rock-salt BaSe in Fm-3m, at 1.5 GPa by GLLB-SC => effective mass of electrons 0.41 m_0
Ag1 Cu2 Sb1 in No. 187 by PBEsol => theoretical density 8.536 g/cc, mean nearest-neighbor separation 2.535 Å, lattice parameter along the a axis 4.055 Å, length of lattice vector c 4.873 Å, ⟨dNN⟩ (Ag site, 6-fold coordination) 2.638 Å
Ga4P3As in P-4m2 by PBEsol => formation energy from the elements -0.37 eV atom⁻¹
ordered AlP0.75As0.25 in No. 115 by PET-MAD-S 1.6 (machine-learned potential) (remark: without LO-TO splitting) => highest phonon wavenumber at q = 0 (without LO–TO splitting) 469 cm^-1